intermetallic Sc₃ZrCu₂ [P4/mmm], +2.4% biaxial strain in the (001) plane, other dimensions held
functional: DFT-r2SCAN
remark: without LO-TO splitting
maximum zone-center phonon frequency (no LO-TO splitting): 211 cm^-1

SiGe3O8 [P-4], +2.4% biaxial strain in the (001) plane, other dimensions held
functional: DFT-PBEsol
remark: without LO-TO splitting
maximum zone-center phonon frequency (no LO-TO splitting): 1010 cm^-1

MgAcGeBr [R-3m]
functional: HSE06+D3(BJ)
remark: without LO-TO splitting
maximum zone-center phonon frequency (no LO-TO splitting): 290 cm^-1

Mg4PtAgGe2 [P-6m2]
functional: PET-OMat-S (machine-learned potential)
remark: without LO-TO splitting
maximum zone-center phonon frequency (no LO-TO splitting): 303 cm^-1

gallium aluminum phosphide (Ga₄AlP₅) [I-4m2]
functional: DFT-r2SCAN
remark: without LO-TO splitting
maximum zone-center phonon frequency (no LO-TO splitting): 464 cm^-1

rubidium silver hydride (RbAgH₃) [I4/mmm]
functional: DFT-HSE06
remark: without LO-TO splitting
maximum zone-center phonon frequency (no LO-TO splitting): 1756 cm^-1

intermetallic BaZnInSn [R3m]
functional: PET-OMat-S (machine-learned potential)
remark: without LO-TO splitting
maximum zone-center phonon frequency (no LO-TO splitting): 134 cm^-1

intermetallic LaZnGa₂ [R-3m]
functional: HSE12s
remark: without LO-TO splitting
maximum zone-center phonon frequency (no LO-TO splitting): 201 cm^-1

TiPtS3Te [P3m1]
functional: r2SCAN+D3(BJ)
remark: without LO-TO splitting
maximum zone-center phonon frequency (no LO-TO splitting): 343 cm^-1

indium gallium phosphide (InGa₆P₇) [Imm2], +1.6% biaxial strain in the (001) plane
functional: DFT-r2SCAN
remark: without LO-TO splitting
maximum zone-center phonon frequency (no LO-TO splitting): 378 cm^-1

ThTlInF6 [P-6], +3% biaxial strain in the (0001) plane, other dimensions held
functional: PET-OMat-S (machine-learned potential)
remark: without LO-TO splitting
maximum zone-center phonon frequency (no LO-TO splitting): 411 cm^-1

MgSc₂GeO₆ [R3]
functional: DFT-PBEsol
remark: without LO-TO splitting
maximum zone-center phonon frequency (no LO-TO splitting): 649 cm^-1